Formula  Symmetry  Functional  Minimum first-shell coordination distance d_min of In [angstrom]  Longest In–neighbour distance in the first coordination sphere [angstrom]
In2BaO4  No. 11  DFT (r2SCAN)  2.157  2.266
ordered LaZnAl0.75In0.25  No. 6  DFT (r2SCAN)  2.739  3.499
In8Ge3  No. 12  DFT (PBEsol)  3.081  3.416
BiIn2LaSe4  No. 10  DFT (r2SCAN)  3.256  3.287
In2Ni3Te2  No. 12  DFT (r2SCAN)  2.662  2.683
In3Al3As4P2  Cm  DFT (r2SCAN)  2.539  2.677
AlIn5P6  No. 6  hybrid DFT (HSE06)  2.526  2.590
InAlGaPdIr2Ta3  No. 6  DFT (r2SCAN)  2.702  3.013
Ga3InN3Sb  No. 8  DFT (r2SCAN)  2.160  2.486
In2Ni4Au3  No. 12  DFT (r2SCAN)  2.637  2.909